DFT results

Q: What does PET-OMat-S (machine-learned potential) give for Hf$_{3}$Sn$_{3}$N$_{8}$ (R$\bar{3}$m, rhombohedral)?
A: The shear modulus (VRH average) is 80.18 GPa, the Young's modulus (Voigt–Reuss–Hill average) is 209.5 GPa, the elastic constant C$_{11}$ is 298.3 GPa, the elastic constant C$_{12}$ is 138.8 GPa, the elastic constant C$_{13}$ is 108.3 GPa and the elastic constant C$_{33}$ is 316.1 GPa.

Task: estimate the PET-OMat-S (machine-learned potential) result for Y2PdZnSn4 (P4/mmm).
Answer: shear modulus (VRH average) 23.20 GPa, Young's modulus (Voigt–Reuss–Hill average) 62.15 GPa, elastic constant C$_{11}$ 83.42 GPa, elastic constant C$_{12}$ 59.11 GPa, elastic constant C$_{13}$ 49.98 GPa and elastic constant C$_{33}$ 95.66 GPa

Q: What does PET-OMat-S (machine-learned potential) give for V3Cr3Ga2 (Pmm2)?
A: The shear modulus (VRH average) is 69.75 GPa and the Young's modulus (Voigt–Reuss–Hill average) is 183.2 GPa.

Task: estimate the DFT (LDA) result for ordered Sn$_{0.5}$Ge$_{0.5}$ (P6$_{3}$mc, hexagonal).
Answer: shear modulus (VRH average) 32.92 GPa, Young's modulus (Voigt–Reuss–Hill average) 82.71 GPa, elastic constant C$_{11}$ 105.1 GPa, elastic constant C$_{12}$ 37.29 GPa, elastic constant C$_{13}$ 25.79 GPa and elastic constant C$_{33}$ 121.0 GPa